Calculated properties

At the MACE-MPA-0 (machine-learned potential) level, GaAl3P2Bi2 in R3m (+0.75% biaxial strain in the (0001) plane) (remark: without LO-TO splitting) shows a maximum zone-center phonon frequency (no LO-TO splitting) of 411 cm-1.

At the SevenNet-0 (machine-learned potential) level, Sr2HgMoO6 in I4/m (remark: without LO-TO splitting) shows a maximum zone-center phonon frequency (no LO-TO splitting) of 756 cm-1.

At the DFT (r2SCAN) level, Mg2OS in Pmmn (at 4 GPa) (remark: without LO-TO splitting) shows a maximum zone-center phonon frequency (no LO-TO splitting) of 651 cm-1.

According to PET-MAD-S 1.6 (machine-learned potential), Nb3TaMo4 in P4/mmm (remark: without LO-TO splitting) has a maximum zone-center phonon frequency (no LO-TO splitting) of 228 cm-1.

According to DFT (PBEsol), NaC2N2Br in C2/m (remark: without LO-TO splitting) has a maximum zone-center phonon frequency (no LO-TO splitting) of 2141 cm-1.

At the DFT (PBEsol) level, CuAg3 in Pm-3m (remark: without LO-TO splitting) shows a maximum zone-center phonon frequency (no LO-TO splitting) of 193 cm-1.

At the HISS level, L12 Pt3Ni in Pm-3m (remark: doubtful; without LO-TO splitting) shows a maximum zone-center phonon frequency (no LO-TO splitting) of 209 cm-1.

According to hybrid DFT (HSE06), LiIn2SbTe2 in I-4m2 (-1.5% biaxial strain in the (110) plane) (remark: without LO-TO splitting) has a maximum zone-center phonon frequency (no LO-TO splitting) of 330 cm-1.